Relaxed structures from a DFT study of these cases, among others:
- the reaction PbI* + F* + HI(g) → PbI2* + HF(g) at a top Pb atom (originally bonded to 7 F) on β-PbF2(111)
- the reaction PbI2* → Pb vacancy + PbI2(g) at a top Pb atom (originally bonded to 7 F) on β-PbF2(111)
- the reaction Pb* + 2 F* → Pb vacancy + PbF2(g) at a top Pb atom (originally bonded to 7 F) on β-PbF2(111)
- the reaction Pb* + 2 F* + 2 HI(g) → Pb vacancy + PbI2(g) + 2 HF(g) at a top Pb atom (originally bonded to 7 F) on β-PbF2(111)
- the etch reaction PbF2(s) + 2 HI(g) → PbI2(g) + 2 HF(g) of bulk PbF2 (Fm-3m)
- the reaction PbI* + F* + SiI4(g) → PbI2* + SiFI3(g) at a top Pb atom (originally bonded to 7 F) on β-PbF2(111)
- the reaction Pb* + 2 F* + 2 SiI4(g) → Pb vacancy + PbI2(g) + 2 SiFI3(g) at a top Pb atom (originally bonded to 7 F) on β-PbF2(111)
- a top Pb atom (originally bonded to 7 F) carrying 1 I (the surface has 1 F fewer) on β-PbF2(111)

They can include metastable forms and reference structures, such as a clean host or a free molecule. Learned potentials proposed many of the starting structures, and made any amorphous part.

A slab (52 F, 2 I and 27 Pb atoms), relaxed in r2SCAN+rVV10 with the first 18 atoms held:
81
Lattice="12.4969 0 0 6.2484 10.8226 0 0 0 27.5" pbc="T T F"
F 4.166 0.001 6.001
F 8.331 0.001 6
F 12.496 0.004 6
F 2.083 3.609 6.001
F 6.249 3.609 6
F 10.413 3.61 6.001
F 4.167 7.217 6
F 8.331 7.219 6
F 12.497 7.216 6.001
Pb 4.162 2.405 6.655
Pb 8.329 2.406 6.654
Pb 12.493 2.402 6.655
Pb 6.244 6.012 6.654
Pb 10.411 6.012 6.655
Pb 14.575 6.012 6.655
Pb 8.329 9.618 6.656
Pb 12.495 9.621 6.655
Pb 16.66 9.619 6.654
F 6.251 1.205 7.53
F 10.406 8.414 7.55
F 2.073 1.202 7.551
F 10.419 1.203 7.558
F 4.168 4.821 7.551
F 8.332 4.815 7.557
F 12.496 4.81 7.566
F 6.246 8.42 7.56
F 14.588 8.416 7.553
F 4.145 2.388 9.078
F 8.327 2.406 9.096
F 12.509 2.425 9.109
F 6.259 6.003 9.111
F 10.442 6.013 9.109
F 14.542 5.994 9.103
F 8.362 9.64 9.103
F 12.477 9.615 9.081
F 16.655 9.637 9.112
Pb 2.084 1.203 10.004
Pb 6.251 1.204 9.975
Pb 10.415 1.188 10.026
Pb 4.171 4.83 10.017
Pb 8.316 4.814 10.027
Pb 12.496 4.812 10.032
Pb 6.234 8.411 10.043
Pb 10.407 8.419 10.007
Pb 14.59 8.418 10.012
F 8.324 0.015 10.811
F 6.255 3.6 10.808
F 16.65 7.207 10.779
F 0.016 0.002 10.886
F 8.344 7.235 10.888
F 10.383 10.806 10.948
F 10.398 3.603 11.016
F 14.583 3.624 10.991
F 12.508 7.205 10.988
F 10.426 1.127 12.525
F 2.075 1.218 12.531
F 6.206 1.178 12.472
F 4.221 4.86 12.515
F 8.254 4.862 12.523
F 6.194 8.384 12.527
F 10.418 8.406 12.528
F 14.646 8.442 12.515
F 12.494 4.806 12.563
Pb 0.067 0.043 13.395
Pb 4.163 0.002 13.394
Pb 8.248 0.031 13.375
Pb 6.237 3.528 13.377
Pb 2.091 3.611 13.409
Pb 10.404 3.597 13.413
Pb 12.498 7.218 13.404
Pb 8.397 7.257 13.396
Pb 16.591 7.181 13.473
F 4.18 2.392 14.032
F 8.277 2.376 14.009
F 12.508 2.39 14.007
F 10.406 6.03 14
F 8.342 9.628 14.036
F 12.492 9.642 14.028
F 14.61 6.031 14.052
I 6.202 5.881 15.629
I 16.534 9.655 15.629

A slab (52 F, 2 I and 27 Pb atoms), relaxed in r2SCAN+rVV10 with the first 18 atoms held:
81
Lattice="12.4969 0 0 6.2484 10.8226 0 0 0 27.5" pbc="T T F"
F 4.166 0.001 6.001
F 8.331 0.001 6
F 12.496 0.004 6
F 2.083 3.609 6.001
F 6.249 3.609 6
F 10.413 3.61 6.001
F 4.167 7.217 6
F 8.331 7.219 6
F 12.497 7.216 6.001
Pb 4.162 2.405 6.655
Pb 8.329 2.406 6.654
Pb 12.493 2.402 6.655
Pb 6.244 6.012 6.654
Pb 10.411 6.012 6.655
Pb 14.575 6.012 6.655
Pb 8.329 9.618 6.656
Pb 12.495 9.621 6.655
Pb 16.66 9.619 6.654
F 10.413 8.42 7.536
F 2.078 1.214 7.551
F 6.253 1.213 7.55
F 10.414 1.205 7.561
F 4.167 4.819 7.624
F 8.33 4.807 7.56
F 12.498 4.808 7.56
F 6.239 8.411 7.556
F 14.589 8.41 7.556
F 4.164 2.36 9.101
F 8.35 2.377 9.085
F 12.475 2.377 9.086
F 6.296 6.009 9.132
F 14.529 6.008 9.132
F 10.412 6.057 9.066
F 8.366 9.63 9.065
F 12.459 9.63 9.064
F 16.661 9.678 9.1
Pb 2.099 1.218 9.984
Pb 6.229 1.218 9.983
Pb 10.412 1.197 10.027
Pb 8.321 4.837 9.998
Pb 12.504 4.836 9.998
Pb 6.246 8.383 10.003
Pb 10.413 8.422 9.956
Pb 14.58 8.384 10.003
Pb 4.165 4.792 10.24
F 16.661 7.355 10.695
F 6.452 3.505 10.837
F 14.374 3.505 10.837
F 8.36 7.226 10.854
F 12.465 7.225 10.855
F 8.32 0.041 11
F 12.505 0.04 10.999
F 10.413 10.821 10.986
F 10.412 3.571 11.07
F 4.165 3.058 12.242
F 5.581 5.655 12.2
F 15.245 5.655 12.2
F 6.186 8.488 12.527
F 14.639 8.488 12.526
F 10.413 8.597 12.535
F 10.413 1.044 12.581
F 1.977 1.103 12.555
F 6.352 1.104 12.555
F 8.284 4.805 12.566
F 12.541 4.805 12.567
Pb 6.319 3.637 13.264
Pb 14.507 3.636 13.264
Pb 4.164 7.168 13.276
Pb 10.414 10.77 13.33
Pb 0.088 0.057 13.36
Pb 8.24 0.057 13.36
Pb 10.413 3.647 13.416
Pb 8.325 7.258 13.355
Pb 12.499 7.257 13.355
F 8.353 2.375 13.891
F 12.473 2.375 13.893
F 10.412 6.127 13.881
F 8.4 9.634 14.026
F 12.425 9.634 14.028
I 6.343 6.087 15.648
I 14.484 6.088 15.648

A slab (52 F, 2 I and 27 Pb atoms), relaxed in r2SCAN+rVV10 with the first 18 atoms held:
81
Lattice="12.4969 0 0 6.2484 10.8226 0 0 0 27.5" pbc="T T F"
F 4.166 0.001 6.001
F 8.331 0.001 6
F 12.496 0.004 6
F 2.083 3.609 6.001
F 6.249 3.609 6
F 10.413 3.61 6.001
F 4.167 7.217 6
F 8.331 7.219 6
F 12.497 7.216 6.001
Pb 4.162 2.405 6.655
Pb 8.329 2.406 6.654
Pb 12.493 2.402 6.655
Pb 6.244 6.012 6.654
Pb 10.411 6.012 6.655
Pb 14.575 6.012 6.655
Pb 8.329 9.618 6.656
Pb 12.495 9.621 6.655
Pb 16.66 9.619 6.654
F 6.25 1.204 7.538
F 2.078 1.213 7.55
F 10.415 1.212 7.56
F 4.161 4.818 7.559
F 8.338 4.809 7.562
F 12.499 4.815 7.551
F 6.234 8.412 7.632
F 10.419 8.411 7.551
F 14.582 8.412 7.559
F 4.214 2.364 9.067
F 8.283 2.381 9.072
F 12.486 2.403 9.087
F 6.28 5.957 9.121
F 10.407 6.006 9.089
F 14.559 6.002 9.103
F 8.362 9.639 9.097
F 12.486 9.684 9.067
F 16.627 9.679 9.119
Pb 6.246 1.204 9.945
Pb 2.081 1.189 9.991
Pb 10.411 1.191 10.006
Pb 4.174 4.82 10.01
Pb 8.317 4.816 10.007
Pb 12.511 4.821 10.013
Pb 10.403 8.424 9.993
Pb 14.591 8.423 10.01
Pb 6.235 8.411 10.214
F 16.535 7.143 10.66
F 12.484 0.216 10.787
F 8.512 7.1 10.788
F 14.56 3.587 10.862
F 12.471 7.21 10.865
F 4.251 0.048 11.031
F 8.249 0.037 11.039
F 6.237 3.522 11.04
F 10.462 3.639 11.029
F 6.243 6.679 12.186
F 7.715 9.265 12.204
F 17.231 9.287 12.186
F 2.082 1.189 12.544
F 4.096 4.831 12.53
F 12.628 4.89 12.536
F 10.404 8.425 12.546
F 14.561 8.352 12.534
F 6.247 1.203 12.621
F 10.393 1.214 12.561
F 8.327 4.793 12.565
Pb 12.479 0.027 13.22
Pb 4.175 7.221 13.24
Pb 8.344 7.192 13.224
Pb 4.205 0.025 13.342
Pb 8.29 0.014 13.347
Pb 6.238 3.565 13.349
Pb 2.056 3.541 13.386
Pb 10.429 3.62 13.407
Pb 12.428 7.226 13.395
F 4.249 2.343 13.944
F 8.226 2.349 13.935
F 12.487 9.728 13.948
F 12.507 2.458 13.954
F 10.464 6 13.964
I 14.521 5.965 15.64
I 6.125 8.351 15.586

A molecule (2 I and 1 Pb atoms), relaxed in r2SCAN+rVV10:
3
pbc="F F F"
Pb 0.924 0.326 0.677
I 0.798 -1.609 -1.362
I -1.722 1.283 0.685
